Computed values

crystal & space group & case & functional & ¹¹B quadrupolar coupling constant C$_Q$ [MHz] & EFG asymmetry (V$_{xx}$ − V$_{yy}$)/V$_{zz}$ & N↑ − N↓ in the atom's Voronoi cell [electrons] & l = 0 projected spin population in the atom's PAW sphere [electrons] & local p-channel spin population (PAW-sphere projection) [electrons] \\
\hline
BN & F-43m & Ni on B's site, charge +1, spin 1, about Cs symmetry, nucleus: B with 4 N at 1.53 to 1.57 Å, 2.61 Å from the atom with the most spin, mean of 2 alike & HSE06 & -0.26 & 0.19 & 0.003 & -0.001 & -0.003 \\